Calculated properties

DFT (r2SCAN) predicts that LiSrGe2 (space group Pnma) has a CIE 1976 lightness of 65, a CIE 1976 a* coordinate of 4, a CIELAB b* of -4 and a CIELAB chroma of 6.
DFT (r2SCAN) predicts that Mg8Ir2In (space group C2/m) has a CIE 1976 lightness of 85, a CIE 1976 a* coordinate of 1, a CIELAB b* of 0.00 and a CIELAB chroma of 1.
DFT (r2SCAN) gives Sc3Ni7Zn2 (space group R-3m, #166) an imaginary dielectric function ε_2 (interband only) at 3 eV of 10 and an imaginary dielectric function ε_2 (interband only) at 5 eV of 6.7.
DFT (r2SCAN) gives Ba2SrZn2 (space group Cmmm) a formation energy from the elements of -0.1 eV atom⁻¹.